Calculated properties

1. 4H-silicon carbide, Ta interstitial defect (Ta(i)), spin-polarized, total moment 1 μB at charge state +4 and 0 μB at charge state +3: r2SCAN meta-GGA (remark: the same atoms are lower as another defect; an unsure charge correction; one charge would lose its carrier to a band; such values missed their lab check) spectral width of the emission at T = 0 K (e⁻ capture, initial q = +4) 0.33 eV
2. monoclinic hafnium oxide, F–vacancy defect pair (FO–VO), first O site 4-coordinate by Hf, mean 2.20 Å, second O site 3-coordinate by Hf, mean 2.08 Å, spin-only moments 0 μB (charge -1) and 1 μB (charge -2): r2SCAN meta-GGA (remark: a lower electronic state was found; one charge would lose its carrier to a band; the host also self-traps holes; such values missed their lab check) photoluminescence linewidth at 0 K for recombination of a valence-band hole with the defect in charge state -2 0.43 eV
3. monoclinic zirconia, O monovacancy (VO), O site, CN = 4 (Zr), d_avg = 2.21 Å, M = 1 μB (q = +1), 0 μB (q = 0), metastable at q = +1: DD-r2SCAN (remark: such values missed their lab check) spectral width of the emission at T = 0 K (e⁻ capture, initial q = +1) 0.50 eV
4. cubic diamond (carbon), As substitutional (AsC), spin-polarized, total moment 0 μB at charge state +1 and 1 μB at charge state 0: r2SCAN meta-GGA (remark: depends on the cell's size; such values missed their lab check) photoluminescence linewidth at 0 K for recombination of a valence-band hole with the defect in charge state 0 0.16 eV
5. β-gallium oxide (C2/m), As at the O position (AsO), O site, CN = 3 (Ga), d_avg = 1.91 Å, M = 1 μB (q = +2), 0 μB (q = +1), metastable at q = +1: HISS (remark: one charge is never the lowest (negative U); such values missed their lab check) spectral width of the emission at T = 0 K (e⁻ capture, initial q = +2) 0.51 eV
6. hexagonal gallium nitride, As–H defect pair (As(N)–H(i)), total magnetic moment 1 μB for q = 0 and 0 μB for q = -1, metastable configuration at q = 0: DD-r2SCAN (remark: one charge is never the lowest (negative U); such values missed their lab check) spectral width of the emission at T = 0 K (e⁻ capture, initial q = 0) 0.54 eV, photoluminescence linewidth at 0 K for recombination of a valence-band hole with the defect in charge state -1 0.34 eV
7. low quartz (silica), P–vacancy defect pair (PSi–VO), total magnetic moment 0 μB for q = +3 and 1 μB for q = +2, metastable configuration at q = +2: HISS (remark: it has rearranged away from the named sites; the pair isn't bound at some charges; an unsure charge correction; such values missed their lab check) photoluminescence linewidth at 0 K for recombination of a valence-band hole with the defect in charge state +2 0.74 eV
8. beta-silicon nitride, As at the N position (AsN), at the N site with 3 Si neighbors (average distance 1.73 Å), spin moment 0 μB in the +2 charge state and 1 μB in the +1 charge state: HISS (remark: one charge is never the lowest (negative U); such values missed their lab check) spectral width of the emission at T = 0 K (e⁻ capture, initial q = +2) 0.66 eV, photoluminescence linewidth at 0 K for recombination of a valence-band hole with the defect in charge state +1 0.44 eV
9. monoclinic IGZO (P2/m), In monovacancy (VIn), cation-ordered model, 6-fold O-coordinated In site, mean neighbour distance 2.19 Å, spin moment 2 μB at charge -1 and 1 μB at charge -2: HISS (remark: one charge is never the lowest (negative U); such values missed their lab check) spectral width of the emission at T = 0 K (e⁻ capture, initial q = -1) 0.53 eV
10. diamond cubic silicon, vacancy–O defect pair (V(Si)–O(i)), spin-polarized, total moment 0 μB at charge state 0 and 1 μB at charge state -1: HSE06 hybrid DFT (remark: such values missed their lab check) photoluminescence linewidth at 0 K for recombination of a valence-band hole with the defect in charge state -1 0.10 eV
11. monoclinic HZO (Pc), Pt at the Hf position (PtHf), total magnetic moment 1 μB for q = -1 and 0 μB for q = -2, metastable configuration at q = -2: HSE06 hybrid DFT (remark: one vibration describes it poorly; the host also self-traps holes; such values missed their lab check) photoluminescence linewidth at 0 K for recombination of a valence-band hole with the defect in charge state -2 0.48 eV
12. germanium-I, Ga-vacancy complex (GaGe–VGe), spin-polarized, total moment 1 μB at charge state -2 and 0 μB at charge state -3: HSE06 hybrid DFT (remark: less sure for a partly filled level; depends on the cell's size; such values missed their lab check) spectral width of the emission at T = 0 K (e⁻ capture, initial q = -2) 0.06 eV, photoluminescence linewidth at 0 K for recombination of a valence-band hole with the defect in charge state -3 0.05 eV
13. sapphire (alumina), Rh at the Al position (RhAl), spin-polarized, total moment 1 μB at charge state -1 and 2 μB at charge state -2: DD-r2SCAN (remark: such values missed their lab check) spectral width of the emission at T = 0 K (e⁻ capture, initial q = -1) 0.81 eV, photoluminescence linewidth at 0 K for recombination of a valence-band hole with the defect in charge state -2 0.73 eV